Within PBEsol, intermetallic Ni₂AlSn₂ (space group P3̄m1) is found to have a G-modulus of 15 GPa and a Young's modulus of 43 GPa.